Calculated properties

According to r²SCAN+rVV10, the (103) LaAg2Sb2 surface (#129) (remark: perhaps lowered by a distortion) has a surface formation energy of 0.66 J/m2. According to DFT-HSE06, LiAlTe2 (I-42d) has a calculated direct band gap of 3.08 eV. According to DFT-r2SCAN, Zr3Al (I4/mmm) has an E_form of -0.28 eV/atom. At the r²SCAN, from the Fermi surface level, Nb4Ru (R-3m) shows a ⟨ħω_p⟩ of 5.84 eV. At the Meep, on r²SCAN level, PrPt (#63) shows a contrast for dense lines and spaces on the mask of 94.5 % and a mask-induced best-focus difference between two pitches of 9.1 nm. According to Eliashberg theory (on r²SCAN's linear response, with PBEsol's spin-orbit correction), WAl12 (#204) has an electronic heat capacity coefficient calculated with r2SCAN, after any correction for spin-orbit interaction of 10.44 mJ/(mol K²), a r2SCAN superconducting critical temperature from the anisotropic Eliashberg equations with any spin–orbit coupling (SOC) correction applied of 0.0 K, an electron-phonon coupling parameter λ_el-ph of 0.31, a superconducting critical temperature T_c (isotropic Migdal–Eliashberg, r2SCAN, with any spin–orbit coupling correction) of 0.0 K, a λ × mean-squared phonon energy from r2SCAN (SOC correction included, if any) of 268 meV² and a logarithmically averaged phonon energy ħω_log of 25.3 meV. According to DFT-HSE06, ordered ZnTe0.25S0.75 (#31) has a calculated direct band gap of 2.91 eV. According to DFT-r2SCAN, LaHfRh (#129) has a density of 9.59 g/cm3, a decomposition energy (negative if stable) of -3 meV atom⁻¹ and a DOS(E_F) of 0.98 per eV per atom. According to DFT-PBEsol, SrTi2Bi2O (#123) has a shear modulus of 15 GPa and a Young modulus of 43 GPa. According to DFT-HSE06, Zn2SnSiN4 (Pmn21) has a calculated bandgap of 2.56 eV. At the Meep, on r²SCAN+rVV10 level, SmSnBi (#63) shows a wire-grid extinction ratio (ER) at λ = 193 nm of 14.7 dB and a transmission of the wire grid at 193 nm of 31 %. At the an optimally tuned hybrid (PBE-based) level, Ag2SnTeS2 (#36) shows a SR exact-exchange weight from optimal tuning of 26.6 % and a spread Ω of the Wannier function used in the optimal tuning of 2.06 Å².